DFT results

crystal & theory & remark & surface reaction energy ΔE, each adsorbate in its own cell [eV] \\
\hline
reaction Ni(Cp)* → Ni(cyclo[CCHCHCHCH])* + H* on Si-terminated NiSi2(111) & rev-vdW-DF2 & this method puts whole depositions too far uphill & 0.12 \\